With PET-MAD-S 1.6 (machine-learned potential), we obtain for In₇Pb₅ (space group Pmm2) (+0.75% (001) biaxial strain) an energy relative to the unstrained cell of 0.175 meV/atom and a mean in-plane stress, positive in tension of 0.140 GPa.
Calculations on CaSc2Pt3 (space group P4/mmm) (+3% uniaxial strain along [001]) with MACE-MPA-0 (machine-learned potential) yield an energy relative to the unstrained cell of 5.085 meV/atom and a uniaxial stress, positive in tension of 2.814 GPa.
Calculations on Ag₂HgSnSe₄ (space group Pmn2₁) (uniaxial strain ε = +1% along [001]) with r2SCAN meta-GGA yield an energy relative to the unstrained cell of 0.475 meV/atom and a uniaxial stress, positive in tension of 0.551 GPa.
With GAM, we obtain for In₄Al₃NAs₆ (space group R3m) (+1.5% (0001) biaxial strain) an energy relative to the unstrained cell of 3.956 meV/atom and a mean in-plane stress, positive in tension of 1.663 GPa.
Calculations on Pb₄Sn₃S₇ (space group Imm2) (uniaxial strain ε = -1.5% along [100]) with HSE06 hybrid DFT yield an energy relative to the unstrained cell of 2.094 meV/atom and a uniaxial stress, positive in tension of -1.483 GPa.
Calculations on Cd₂Sn₂PSb₃ (space group C2) (-2.4% (001) biaxial strain) with DFT (PBEsol) yield an energy relative to the unstrained cell of 8.652 meV/atom and a mean in-plane stress, positive in tension of -1.774 GPa.
With DFT (PBEsol), we obtain for Cu₄In₄Se₇S (space group Imm2) (uniaxial ε_[010] = -3.6%, ε⊥ = 0) an energy relative to the unstrained cell of 11.03 meV/atom and a uniaxial stress, positive in tension of -3.990 GPa.
Calculations on HgZnO₂ (space group R3̄m) (-1.6% (101̄0) biaxial strain) with SevenNet-0 (machine-learned potential) (remark: doubtful: a label or description may not fit the structure that was computed) yield an energy relative to the unstrained cell of 5.459 meV/atom and a mean in-plane stress, positive in tension of -2.918 GPa.
With DFT (PBEsol), we obtain for PoSe₃ (space group Im3̄m) (+1.5% (001) biaxial strain) (remark: doubtful) an energy relative to the unstrained cell of 4.521 meV/atom.
With r2SCAN meta-GGA, we obtain for SnPb₄Se₅ (space group R3̄m) (uniaxial strain ε = -1.2% along [11̄00]) an energy relative to the unstrained cell of 0.794 meV/atom and a uniaxial stress, positive in tension of -0.703 GPa.
Calculations on Cu₄Al (space group P2₁3) (+3% (001) biaxial strain) with PET-OMat-S (machine-learned potential) yield an energy relative to the unstrained cell of 9.504 meV/atom and a mean in-plane stress, positive in tension of 4.010 GPa.
With PET-OMat-S (machine-learned potential), we obtain for BeHg₃S₄ (space group P4̄3m) (+2.4% (001) biaxial strain) an energy relative to the unstrained cell of 4.958 meV/atom and a mean in-plane stress, positive in tension of 1.417 GPa.
Calculations on CuAl6 (space group I4/mmm) (-2.25% biaxial strain in the (001) plane, other dimensions held) with SevenNet-0 (machine-learned potential) yield an energy relative to the unstrained cell of 9.820 meV/atom and a mean in-plane stress, positive in tension of -4.722 GPa.
Calculations on C₁₀H₁₄O₄Pt (space group P1̄) (+1% (001) biaxial strain) with rVV10 yield an energy relative to the unstrained cell of 0.140 meV/atom and a mean in-plane stress, positive in tension of 0.241 GPa.
With PET-MAD-S 1.6 (machine-learned potential), we obtain for Cd₆MgZnS₆Se₂ (space group Fmm2) (+1.2% (010) biaxial strain) an energy relative to the unstrained cell of 2.032 meV/atom and a mean in-plane stress, positive in tension of 1.080 GPa.
Calculations on Ta₄IrCu₃ (space group Pmmm) (uniaxial strain ε = +2.25% along [010]) with SevenNet-0 (machine-learned potential) yield an energy relative to the unstrained cell of 1.435 meV/atom and a uniaxial stress, positive in tension of 1.401 GPa.